Simulation summary

Calculations on Ir₃Rh₃Mg₂B₄ (Pm) with DFT (r2SCAN) yield a formation energy of -0.50 eV atom⁻¹. With r2SCAN+rVV10, we obtain for CsSe₂ (C2/c) a formation energy of -0.85 eV atom⁻¹. With DFT (r2SCAN), we obtain for ordered La₅Sn₁.₅Ge₁.₅ (P6̄2m) a formation energy of -0.81 eV atom⁻¹. Calculations on Sr4AlSn3 (Pmm2) with DFT (r2SCAN) yield a formation energy of -0.68 eV atom⁻¹. With r2SCAN+rVV10, we obtain for Ge₂IrTe₂Se₂ (C2/m) a formation energy of -0.24 eV atom⁻¹. With r2SCAN+rVV10, we obtain for C30H32N6O2 (P-1) a formation energy of -0.06 eV atom⁻¹. With DFT (r2SCAN), we obtain for Ga₄Rb₂O₇ (P3̄1m) a formation energy of -2.02 eV atom⁻¹. Calculations on Cu₂Pd₅La₂ (P4/mmm) with DFT (r2SCAN) yield a formation energy of -0.61 eV atom⁻¹. Calculations on CrTi₂Ge₂ (P4/mbm) with DFT (r2SCAN) yield a formation energy of -0.48 eV atom⁻¹. Calculations on AlZn₂Ni (Pmmn) with DFT (r2SCAN) yield a formation energy of -0.26 eV atom⁻¹. With DFT (r2SCAN), we obtain for ZnV₄GeC₂ (P6̄m2) a formation energy of -0.47 eV atom⁻¹. With DFT (r2SCAN), we obtain for Nb4Al (Fmmm) a formation energy of -0.12 eV atom⁻¹. Calculations on Cm₃AsSe₂ (Immm) with r2SCAN+rVV10 yield a formation energy of -1.87 eV atom⁻¹. Calculations on C₁₂H₆N₂O₄Pb (Pmn2₁) with r2SCAN+rVV10 yield a formation energy of -0.32 eV atom⁻¹. Calculations on PbUSiO₆·H₂O (P2₁/c) with DFT (r2SCAN) yield a formation energy of -2.35 eV atom⁻¹. Calculations on Li3CuS2 (Ibam) with DFT (r2SCAN) yield a formation energy of -1.18 eV atom⁻¹. Calculations on Na3Ca2SbS6 (C2/m) with DFT (r2SCAN) yield a formation energy of -1.43 eV atom⁻¹. With r2SCAN+rVV10, we obtain for C6H5ClN2O2 (P-1) a formation energy of -0.14 eV atom⁻¹. Calculations on Mn₂CdSrF₈ (Cmmm) with r2SCAN+U yield a formation energy of -3.10 eV atom⁻¹. Calculations on Sn₄AsSeS₂ (P2/m) with r2SCAN+rVV10 yield a formation energy of -0.31 eV atom⁻¹. With DFT (r2SCAN), we obtain for Ir₄Mg (I4/m) a formation energy of -0.15 eV atom⁻¹. Calculations on MoTlK₂Cl₈ (P2/m) with r2SCAN+U+rVV10 yield a formation energy of -1.44 eV atom⁻¹. With r2SCAN+U+rVV10, we obtain for MnNa₂I₅ (Cm) a formation energy of -0.93 eV atom⁻¹. With DFT (r2SCAN), we obtain for Nb2Ru2SbAs (Pm) a formation energy of -0.55 eV atom⁻¹.